We ran HSE06 on r2SCAN geometries on an In atom (bonded to 5 O; 3.73 Å from the defect) at an O vacancy holding one H (charge +1; as H on metal; the missing O was bonded to 2 Ga and 1 Zn; nearest metals Ga at 1.7 Å, Ga at 1.8 Å, Zn at 3.4 Å, Ga at 3.9 Å and In at 3.9 Å) in low-density a-InGaZnO$_4$ (ρ = 5.24 g/cm³) (remark: such values missed their lab check, which had only other elements; a learned potential made the glass) and found that its ¹¹⁵In NQCC (C_Q) is 132 MHz.